CaIr<sub>3</sub>Ti<sub>2</sub> in #123 / PBEsol (remark: without LO-TO splitting) / top zone-centre optical mode: 330 cm^-1
Br<sub>4</sub>Cl<sub>2</sub>MnTl<sub>2</sub> in #139 / SevenNet-0 (machine-learned potential) (remark: without LO-TO splitting) / top zone-centre optical mode: 383 cm^-1
Au<sub>2</sub>InZr<sub>3</sub> in #123 / PBEsol (remark: without LO-TO splitting) / top zone-centre optical mode: 188 cm^-1
CuSn2GaO4 in C2/m / SevenNet-l3i5 (machine-learned potential) (remark: without LO-TO splitting) / top zone-centre optical mode: 624 cm^-1
CoFe<sub>2</sub>Pt<sub>3</sub> in #10 / PBEsol (remark: without LO-TO splitting) / top zone-centre optical mode: 253 cm^-1
Cu<sub>2</sub>SSe<sub>2</sub>Sn in #36 / PBEsol (remark: without LO-TO splitting) / top zone-centre optical mode: 286 cm^-1
Se<sub>2</sub>TeZn<sub>3</sub> in #9 / PBEsol (remark: without LO-TO splitting) / top zone-centre optical mode: 220 cm^-1
Co4Ni in Immm / SevenNet-0 (machine-learned potential) (remark: without LO-TO splitting) / top zone-centre optical mode: 247 cm^-1
Ca2Ni2Ga3 in C2/m / MACE-MPA-0 (machine-learned potential) (remark: without LO-TO splitting) / top zone-centre optical mode: 222 cm^-1
AgCoCu in #12 / PBEsol (remark: without LO-TO splitting) / top zone-centre optical mode: 254 cm^-1
CoNi2Cu5 in R3m / PET-OMat-S (machine-learned potential) (remark: without LO-TO splitting) / top zone-centre optical mode: 284 cm^-1
Mo<sub>3</sub>TaTi<sub>2</sub> in #99 / EAM (force field) (remark: without LO-TO splitting) / top zone-centre optical mode: 261 cm^-1
Ag<sub>2</sub>GeSr<sub>2</sub> in #15 / PBEsol (remark: without LO-TO splitting) / top zone-centre optical mode: 151 cm^-1
LaO<sub>6</sub>OsRb<sub>2</sub> in #225 / PBEsol (remark: without LO-TO splitting) / top zone-centre optical mode: 821 cm^-1
AuCu<sub>2</sub>Zn in #139 / PET-MAD-S 1.6 (machine-learned potential) (remark: without LO-TO splitting) / top zone-centre optical mode: 200 cm^-1
Cs2NaTiBr6 in Fm-3m / PBEsol (remark: without LO-TO splitting) / top zone-centre optical mode: 246 cm^-1
P<sub>2</sub>ScZr in #166 / PBEsol (remark: without LO-TO splitting) / top zone-centre optical mode: 354 cm^-1
IrPdSi<sub>2</sub> in #11 / PET-OMat-S (machine-learned potential) (remark: without LO-TO splitting) / top zone-centre optical mode: 407 cm^-1
Cu<sub>2</sub>InLaO<sub>4</sub> in #164 / MACE-MPA-0 (machine-learned potential) (remark: without LO-TO splitting) / top zone-centre optical mode: 676 cm^-1
Sb<sub>3</sub>Te<sub>2</sub> in #166 / PET-OMat-S (machine-learned potential) (remark: doubtful: it relaxed to a cell whose proportions differ from the given one's by over 8%; without LO-TO splitting) / top zone-centre optical mode: 154 cm^-1
IO<sub>6</sub>RhSr in #149 / MACE-MPA-0 (machine-learned potential) (remark: without LO-TO splitting) / top zone-centre optical mode: 595 cm^-1
Co2PtNi in I4/mmm / PBEsol (remark: without LO-TO splitting) / top zone-centre optical mode: 257 cm^-1
Al<sub>5</sub>Ga<sub>2</sub>N<sub>7</sub> in #12 / PBEsol (remark: without LO-TO splitting) / top zone-centre optical mode: 726 cm^-1
CrNi<sub>4</sub> in #87 / MEAM (force field) (remark: without LO-TO splitting) / top zone-centre optical mode: 292 cm^-1
Co<sub>5</sub>Pd<sub>2</sub> in #12 / MEAM (force field) (remark: without LO-TO splitting) / top zone-centre optical mode: 325 cm^-1
SrInAlTe4 in P4/nbm / PET-OMat-S (machine-learned potential) (remark: without LO-TO splitting) / top zone-centre optical mode: 310 cm^-1
Br<sub>2</sub>K<sub>2</sub>ORb<sub>2</sub> in #139 / PBEsol (remark: without LO-TO splitting) / top zone-centre optical mode: 260 cm^-1
AgGaSc in #194 / PET-MAD-S 1.6 (machine-learned potential) (remark: without LO-TO splitting) / top zone-centre optical mode: 254 cm^-1
Zr2MnCu in P4/mmm / PET-OMat-S (machine-learned potential) (remark: without LO-TO splitting) / top zone-centre optical mode: 234 cm^-1
La2FePdO6 in R-3 / PET-OMat-S (machine-learned potential) (remark: not the ground state; without LO-TO splitting) / top zone-centre optical mode: 527 cm^-1
ZrTiPd in P4/mmm / PBEsol (remark: without LO-TO splitting) / top zone-centre optical mode: 279 cm^-1
MgAg4Al2 in R-3m / PET-OMat-S (machine-learned potential) (remark: without LO-TO splitting) / top zone-centre optical mode: 256 cm^-1